{"compound": "cubic Y₂O₃(110) covered by tetragonal CoPt(100)", "method": "r²SCAN+rVV10", "shortest interatomic distance across the interface [Å]": 1.89, "interfacial dipole [eV]": 2.36}